Calculated properties

low-density amorphous InGaZnO4 (4.75 g/cm³), O atom (bonded to 2 In, 1 Ga and 1 Zn; 2.81 Å from the defect) at interstitial H (charge -1; as H on metal; nearest metals Ga at 1.6 Å, In at 2.9 Å, Zn at 2.9 Å, In at 3.1 Å and Zn at 3.1 Å); r²SCAN (remark: not checked against measurements; a learned potential made the glass; the structure isn't a minimum in HSE06; usually not the lowest form at this charge; includes a lasting rearrangement of the glass; without the cell's charged background, about 0.2 eV higher per unit of positive charge; with the core hole its sign may differ); initial-state O 1s core-level binding energy shift relative to the O average in the defect-free film 0.02 eV; initial-state O 1s core-level binding energy shift relative to the same atom in the defect-free structure -0.17 eV
amorphous multicomponent oxide with In, Ga and Zn cations in a mole ratio of 10:1:1, O atom (bonded to 3 In and 1 Zn; 2.83 Å from the defect) at an O vacancy (charge +2; the missing O was bonded to 2 In and 1 Zn; nearest metals In at 2.1 Å, Zn at 2.2 Å, In at 2.6 Å, In at 3.3 Å and In at 3.4 Å); r²SCAN (remark: not checked against measurements; a learned potential made the glass; without the cell's charged background, about 0.2 eV higher per unit of positive charge; with the core hole its sign may differ); initial-state O 1s core-level binding energy shift relative to the O average in the defect-free film -0.05 eV; initial-state O 1s core-level binding energy shift relative to the same atom in the defect-free structure 0.39 eV
amorphous indium gallium oxide with an atomic In:Ga ratio of 1:1, O atom (bonded to 1 In and 2 Ga; 3.96 Å from the defect) at an O vacancy holding one H (charge -1; as H on metal; the missing O was bonded to 4 In; nearest metals In at 2.1 Å, In at 2.3 Å, In at 2.3 Å, In at 2.6 Å and Ga at 3.1 Å); r²SCAN (remark: not checked against measurements; a learned potential made the glass; it may ionize in a larger cell; metals trap two of the electrons, and in HSE06 such forms are almost never as stable as charge +1; without the cell's charged background, about 0.2 eV higher per unit of positive charge; with the core hole its sign may differ); initial-state O 1s core-level binding energy shift relative to the O average in the defect-free film 0.43 eV; initial-state O 1s core-level binding energy shift relative to the same atom in the defect-free structure 0.10 eV
amorphous multicomponent oxide with In, Ga and Zn cations in a mole ratio of 2:1:1, O atom (bonded to 3 In and 1 Zn; 2.79 Å from the defect) at interstitial H (charge -1; as H on metal; nearest metals In at 1.8 Å, Zn at 1.9 Å, Zn at 1.9 Å, Zn at 2.3 Å and Ga at 3.2 Å); r²SCAN (remark: not checked against measurements; a learned potential made the glass; usually not the lowest form at this charge; without the cell's charged background, about 0.2 eV higher per unit of positive charge; with the core hole its sign may differ); initial-state O 1s core-level binding energy shift relative to the O average in the defect-free film -0.42 eV; initial-state O 1s core-level binding energy shift relative to the same atom in the defect-free structure -0.17 eV